When P substituting for C (next to 3 Si and 1 Ta) in TaSiC2 in P63mc (1 in 16) is calculated with PET-OMat-S (machine-learned potential), the substitution energy is 0.00 eV.
When boron at the carbon position (site 2 of 2) in hexagonal CHf in P6_3mc (substitution level 1/16) is calculated with r²SCAN+D3(BJ)-ATM+SOC (remark: doubtful: it includes the strain energy of another functional's geometry), the substitution energy is 2.91 eV.
We ran MACE-MPA-0 (machine-learned potential) on B substituting for C in Nb2CSn MAX phase in P63/mmc (1 in 8) and found that its substitution energy is -0.03 eV.
When mercury at the lithium position (2-fold site) in hexagonal AsLi3 in P6/mmm (substitution level 1/24) is calculated with PBEsol (remark: doubtful: it includes the strain energy of another functional's geometry), the substitution energy is 1.07 eV.
When phosphorus at the selenium position (site 2 of 3) in monoclinic I4SSb4Se3 in Pm (substitution level 1/6) is calculated with SevenNet-l3i5+D3(BJ) (machine-learned potential), the substitution energy is 0.87 eV.
We ran MACE-MPA-0 (machine-learned potential) on zinc at the magnesium position in perovskite F3KMg in Pm-3m (substitution level 1/7) and found that its substitution energy is 3.64 eV.
When tin at the gallium position (site 1 of 4) in triclinic Al4As3Ga4Sb5 in P1 (substitution level 1/8) is calculated with PET-OMAD-S (machine-learned potential), the substitution energy is 0.49 eV.
When scandium at the calcium position in cotunnite-type CaH2 (substitution level 1/8) is calculated with MACE-MPA-0 (machine-learned potential), the substitution energy is 0.59 eV.
We ran PBE on gold on a lattice site in Pt (substitution level 1/27) and found that its substitution energy is 0.29 eV.
We ran PBE on Hf substituting for Sb in BiSbSeTe2 in R3m (1 in 7) (remark: doubtful: it includes the strain energy of another functional's geometry) and found that its substitution energy is -1.90 eV.
When lead at the bismuth position (site 1 of 3) in triclinic Bi3SbSe3Te3 in P1 (substitution level 1/9) is calculated with SevenNet-0+D3(BJ) (machine-learned potential), the substitution energy is -0.11 eV.
When iodine at the bromine position in orthorhombic BrH2LiO in Cmcm (substitution level 1/8) is calculated with r2SCAN (remark: doubtful: it includes the strain energy of another functional's geometry), the substitution energy is 0.75 eV.
When bromine at the sulfur position in zinc-blende CdS (substitution level 1/16) is calculated with PBE (remark: doubtful), the substitution energy is 0.47 eV.
When oxygen at the phosphorus position (next to 6 Ti) in hexagonal CPTiW in P-6m2 (substitution level 1/8) is calculated with PBE, the substitution energy is -1.53 eV.
We ran optB88-vdW on gallium at the aluminum position in tetragonal Al4CuRu in I422 (substitution level 1/16) (remark: doubtful: it includes the strain energy of another functional's geometry) and found that its substitution energy is 0.32 eV.
When aluminum at the boron position in rhombohedral BRh3Sc in R-3m (substitution level 1/7) is calculated with PET-OMAD-S (machine-learned potential), the substitution energy is 3.01 eV.
We ran PET-MAD-S 1.6 (machine-learned potential) on lithium at the sodium position in N-phase NaNbO3 (substitution level 1/8) and found that its substitution energy is -0.03 eV.
When phosphorus at the silicon position (site 2 of 5) in orthorhombic GeSi5 in Pmma (substitution level 1/40) is calculated with PET-OMat-S (machine-learned potential), the substitution energy is 0.14 eV.
When gallium at the silicon position (site 1 of 2) in monoclinic ordered Ge0.25Si0.75O2 in C2 (substitution level 1/12) is calculated with PET-OMat-S (machine-learned potential), the substitution energy is 4.78 eV.
When cadmium at the bismuth position in rhombohedral BiF4Na in R-3m (substitution level 1/4) is calculated with BLYP (remark: doubtful: it includes the strain energy of another functional's geometry), the substitution energy is 2.66 eV.
When iron at the aluminum position in rhombohedral AlSc in R-3m (biaxial ε_∥ = +4.5% on (111), doping level 1/16) is calculated with r2SCAN, the substitution energy is 0.70 eV.
When S substituting for C (next to 6 Hf) in Hf2Ta3C5 in C2/m (1 in 15) is calculated with PBEsol, the substitution energy is -0.05 eV.
We ran r2SCAN on zinc at the copper position (6-fold site) in AuBe5-type Cu5Lu (substitution level 1/20) and found that its substitution energy is -0.22 eV.
When zinc at the gallium position in cubic Ag3Ga in Pm-3m (substitution level 1/8) is calculated with r2SCAN, the substitution energy is -0.18 eV.
When germanium at the gallium position (site 3 of 6) in monoclinic AsGa3Sb2 in Pm (substitution level 1/12) is calculated with r2SCAN (remark: doubtful: it includes the strain energy of another functional's geometry), the substitution energy is 1.04 eV.
When chromium at the manganese position (site 1 of 2) in alpha-Mn3O4 (substitution level 1/12) is calculated with PBEsol, the substitution energy is 0.63 eV.
When Sn substituting for Si in Si4GeC3 in P-43m (1 in 16) is calculated with PBE, the substitution energy is 1.48 eV.
We ran r2SCAN on lead at the indium position in InN (substitution level 1/18) and found that its substitution energy is 1.97 eV.
We ran r2SCAN on gold at the silver position in cubic Ag2AlMg in Fm-3m (substitution level 1/16) (remark: doubtful: it includes the strain energy of another functional's geometry) and found that its substitution energy is -0.74 eV.
When antimony at the tungsten position in trigonal SSe3TaW in P3m1 (substitution level 1/4) is calculated with LDA (remark: doubtful: it includes the strain energy of another functional's geometry), the substitution energy is 3.87 eV.
When niobium at the molybdenum position in orthorhombic ordered W0.5Mo0.5N in Pmc2_1 (substitution level 1/8) is calculated with PET-OMat-S (machine-learned potential), the substitution energy is -0.89 eV.
We ran LAK on zinc at the copper position in monoclinic CuP2 in P2_1/c (substitution level 1/8) (remark: doubtful: it includes the strain energy of another functional's geometry) and found that its substitution energy is 1.03 eV.